Computed values

We ran a dielectric-dependent hybrid+SOC on KNbO3/Ba0.5Pb0.5SnO3 on PrScO3(001) (remark: this method failed a lab check: barrier for electrons) and found that its E_c(Ba0.5Pb0.5SnO3) - E_c(KNbO3) is 0.215 eV.